With RPBE molecular dynamics, we obtain for one impact of a neutral 25 eV Cl atom on β-phase Si3N4(0001), clean and reconstructed (normal incidence, aim offset 0.1 Å from the highest Si atom, miss distances 0.10 Å from Si 0.6 Å under the top and 1.66 Å from N at the top, slab 0 K) (remark: not checked against measurements; one trajectory, not a mean) a maximum depth d_max of Cl below the topmost host atom (negative above it) of -0.60 angstrom and a peak recoil energy among slab atoms of 14.02 eV.